* amorphous Al2O3 with 7.2 OH per 100 Å² of surface, reaction C3H7Cl2Si* + H2 → C3H8Cl2Si + H* at a full inhibitor layer of trichloro(propyl)silane (bound by Si(nPr)Cl3 + H* → SiC3H7Cl2* + HCl; 2.7 per nm²), 1.11 nm² cell, gas at 10 Pa: transition-state theory on optB88-vdW//r²SCAN+rVV10 (remark: r2SCAN+rVV10 missed its lab check on layers' densities and losses; a higher saddle may lie on the way; one patch of a glass that a learned potential made; other bonds change too; the loss may only thin the layer; the slab has a lower form) log10 of net reaction events per site per second at 150 °C, disregarding competing reactions -22.6, log10 of net reaction events per site per second at 250 °C, disregarding competing reactions -17.8, log10 of net reaction events per site per second at 350 °C, disregarding competing reactions -14.6, log10 of net reaction events per site per second at 450 °C, disregarding competing reactions -12.2
* bare Mo(110) slab, reaction [C2H5O]* + Mo(cht)(CO)3 → [C2H5O]Mo(cht)(CO)2* + CO (Mo(cht)(CO)3 = tricarbonyl(cycloheptatriene)molybdenum) at a full inhibitor layer of ethanol (bound by EtOH → C2H5O* + ½ H2; 5.9 per nm²), less one molecule per cell,, 1.54 nm² cell, gas at 10 Pa: transition-state theory on r²SCAN+rVV10 (remark: not checked against measurements; from a constrained structure, not a true saddle; the reference layer relaxed to a lower form; the separated products may be too high; the top may be a constrained point on the way into the layer; with estimated vibrations) log10 of net reaction events per site per second at 150 °C, disregarding competing reactions -11.7, log10 of net reaction events per site per second at 250 °C, disregarding competing reactions -10.2, log10 of net reaction events per site per second at 350 °C, disregarding competing reactions -9.2
* methyl-functionalized amorphous SiO2 (model of SiOCH) with 2.8 Si-CH3/nm² and 1.4 OH/nm², reaction CHO2* + H2 → HCOOH + H* at a full inhibitor layer of HCOOH (bound by HCOOH + OH* → CHO2* + H2O; 1.4 per nm²), 1.45 nm² cell, gas at 10 Pa: transition-state theory on r²SCAN+rVV10 (remark: this method missed its lab check on layers' densities and losses; one patch of a glass that a learned potential made; the loss may only thin the layer; the slab may have a lower form) log10 of net reaction events per site per second at 150 °C, disregarding competing reactions -19.5, log10 of net reaction events per site per second at 250 °C, disregarding competing reactions -15.4, log10 of net reaction events per site per second at 350 °C, disregarding competing reactions -12.6, log10 of net reaction events per site per second at 450 °C, disregarding competing reactions -10.6
* bare Ru(0001) slab, reaction Ru(EtCp)2 → C14H17Ru* + H* (by C-H scission; Ru(EtCp)2 = bis(ethylcyclopentadienyl)ruthenium) at a full inhibitor layer of benzaldehyde (bound by benzaldehyde → C7H5O* + ½ H2; 2.5 per nm²), 1.57 nm² cell, gas at 10 Pa: transition-state theory on optB88-vdW//r²SCAN+rVV10 (remark: not checked against measurements; assumes that the H is carried off; the inhibitors move aside, over an unknown barrier; with estimated vibrations) log10 of net reaction events per site per second at 150 °C, disregarding competing reactions -10.9, log10 of net reaction events per site per second at 250 °C, disregarding competing reactions -9.1, log10 of net reaction events per site per second at 350 °C, disregarding competing reactions -7.9
* amorphous Si3N4 with 4.3 NH2 and 4.3 NH per nm², reaction N-H* + MoO2Cl2 → N-MoO2Cl* + HCl at a full inhibitor layer of phenol (bound by phenol → C6H5O* + H*; 1.7 per nm²), 1.16 nm² cell, gas at 10 Pa: transition-state theory on optB88-vdW//r²SCAN+rVV10 (remark: not checked against measurements; its edge-sharing tetrahedra may be unusually reactive; one patch of a glass that a learned potential made; the slab has a lower form; with estimated vibrations) log10 of net reaction events per site per second at 250 °C, disregarding competing reactions 1.0, log10 of net reaction events per site per second at 400 °C, disregarding competing reactions 1.1, log10 of net reaction events per site per second at 550 °C, disregarding competing reactions 0.9
* amorphous Ta2O5 with 4.7 OH per 100 Å² of surface, reaction Ru(dmbd)(CO)3 → Ru(dmbd)(CO)2* + CO (Ru(dmbd)(CO)3 = tricarbonyl(2,3-dimethylbutadiene)ruthenium), 1.27 nm² cell, gas at 10 Pa: transition-state theory on ωB97M-V//r²SCAN+rVV10 (remark: r2SCAN+rVV10 missed its lab check on sticking probabilities; one patch of a glass that a learned potential made; other bonds change too; the slab has a lower form) log10 of net reaction events per site per second at 150 °C, disregarding competing reactions -7.3, log10 of net reaction events per site per second at 250 °C, disregarding competing reactions -6.1, log10 of net reaction events per site per second at 350 °C, disregarding competing reactions -5.2, log10 of net reaction events per site per second at 450 °C, disregarding competing reactions -4.6
* bare Cu(111) slab, reaction Hf(NMe2)4 → C8H23HfN4* + H* (by C-H scission; Hf(NMe2)4 = tetrakis(dimethylamido)hafnium) at a full inhibitor layer of pivalic acid (bound by tBuCOOH → C5H9O2* + ½ H2; 3.4 per nm²), 1.48 nm² cell, gas at 10 Pa: transition-state theory on optB88-vdW//r²SCAN+rVV10 (remark: not checked against measurements; a product has no bond to the surface, and might desorb; assumes that the H is carried off; the inhibitors move aside, over an unknown barrier; with estimated vibrations) log10 of net reaction events per site per second at 150 °C, disregarding competing reactions -17.4, log10 of net reaction events per site per second at 250 °C, disregarding competing reactions -15.1, log10 of net reaction events per site per second at 350 °C, disregarding competing reactions -13.5
* bare W(110) slab, reaction Mo(NMe2)4 → Mo(NMe2)3* + NMe2* (Mo(NMe2)4 = tetrakis(dimethylamido)molybdenum) at a full inhibitor layer of acetic acid (bound by AcOH → C2H3O2* + ½ H2; 7.4 per nm²), 1.48 nm² cell, gas at 10 Pa: transition-state theory on r²SCAN+rVV10 (remark: not checked against measurements; from a constrained structure, not a true saddle; the final products' energy is unknown; the inhibitors move aside, over an unknown barrier; with estimated vibrations) log10 of net reaction events per site per second at 150 °C, disregarding competing reactions -92.0, log10 of net reaction events per site per second at 250 °C, disregarding competing reactions -75.6, log10 of net reaction events per site per second at 350 °C, disregarding competing reactions -64.4